Calculated properties

At the r2SCAN+rVV10 level, non-crystalline Al2O3-Na2O (27 mol% Na2O, balance Al2O3) (remark: a learned potential made the glass) shows a dens. of 2.757 g cm⁻³, a Young's modulus of elasticity of 106 GPa, a mean cation coordination number of 4.58, a mean bond length of 1.991 Å and a ΔE_form of -3.01 eV per atom.
At the r2SCAN+rVV10 level, non-crystalline Sn0.67In0.25Ga0.08O1.835 (remark: a learned potential made the glass) shows a dens. of 6.642 g cm⁻³, a Young's modulus of elasticity of 122 GPa, a mean cation coordination number of 5.81, a mean bond length of 2.083 Å and a ΔE_form of -1.78 eV per atom.
At the r2SCAN+rVV10 level, non-crystalline GeO2/Al2O3-doped SiO2 (10.9 mol% GeO2 and 9.3 mol% Al2O3) (remark: a learned potential made the glass) shows a dens. of 2.430 g cm⁻³, a Young's modulus of elasticity of 67.2 GPa, a mean cation coordination number of 4.01, a mean bond length of 1.653 Å and a ΔE_form of -2.86 eV per atom.
According to r2SCAN+rVV10, non-crystalline HfO2-SiO2-Al2O3-ZrO2 (17.3 mol% SiO2, 15.1 mol% ZrO2 and 8.1 mol% Al2O3, balance HfO2) (remark: a learned potential made the glass) has a dens. of 7.045 g cm⁻³, a Young's modulus of elasticity of 141 GPa, a mean cation coordination number of 5.78, a mean bond length of 2.025 Å and a ΔE_form of -3.51 eV per atom.
According to r2SCAN+rVV10, amorphous Ga oxide (remark: a learned potential made the glass) has a dens. of 5.257 g cm⁻³, a Young's modulus of elasticity of 115 GPa, a mean cation coordination number of 4.60, a mean bond length of 1.892 Å and a ΔE_form of -2.00 eV per atom.
According to r2SCAN, non-crystalline SiO2-MgO-BaO (40 mol% MgO and 5 mol% BaO, balance SiO2) (remark: a learned potential made the glass) has an ε_s of 6.85.
According to r2SCAN with HSE06's shift, non-crystalline Hf0.85Zr0.15O2 (remark: a learned potential made the glass) has a computed Tauc band gap of 5.32 eV and a refractive index at a wavelength of 633 nm of 2.108.
According to r2SCAN with HSE06's shift, amorphous Si59Al41 oxynitride with 29% N (remark: a learned potential made the glass) has a computed Tauc band gap of 5.66 eV and a refractive index at a wavelength of 633 nm of 1.720.
At the r2SCAN level, non-crystalline Al2O3-doped ZnO (17 mol% Al2O3) (remark: a learned potential made the glass) shows an ε_s of 11.2.
According to r2SCAN, non-crystalline Ge40In12Se48 (remark: a learned potential made the glass) has an ε_s of 26.5.
At the r2SCAN level, non-crystalline HfO2-Al2O3-SrO (20.5 mol% SrO and 13.6 mol% Al2O3, balance HfO2) (remark: a learned potential made the glass) shows an ε_s of 14.8.
At the r2SCAN+rVV10 level, non-crystalline Al0.34Hf0.31Zr0.22La0.13OxNy (N/(N+O) = 0.13) (remark: a learned potential made the glass) shows a dens. of 6.331 g cm⁻³, a Young's modulus of elasticity of 134 GPa, a mean cation coordination number of 5.70, a mean bond length of 2.112 Å and a ΔE_form of -3.28 eV per atom.
According to r2SCAN with HSE06's shift, non-crystalline In2O3-Al2O3-SiO2 (30.6 mol% Al2O3 and 14.8 mol% SiO2, balance In2O3) (remark: a learned potential made the glass) has a refractive index at a wavelength of 633 nm of 1.918.
At the r2SCAN+rVV10 level, non-crystalline Si0.8Y0.2O1.9 (remark: a learned potential made the glass) shows a dens. of 2.934 g cm⁻³, a Young's modulus of elasticity of 68.8 GPa, a mean cation coordination number of 4.42, a mean bond length of 1.815 Å and a ΔE_form of -3.13 eV per atom.
At the r2SCAN+rVV10 level, non-crystalline SiO2-Al2O3-B2O3 (14.7 mol% Al2O3 and 13.5 mol% B2O3, balance SiO2) (remark: a learned potential made the glass) shows a dens. of 2.219 g cm⁻³, a Young's modulus of elasticity of 59.2 GPa, a mean cation coordination number of 3.82, a mean bond length of 1.612 Å and a ΔE_form of -2.89 eV per atom.
According to r2SCAN with HSE06's shift, amorphous Al70Zr12Ba11Si7 oxide (remark: a learned potential made the glass) has a computed Tauc band gap of 5.67 eV and a refractive index at a wavelength of 633 nm of 1.717.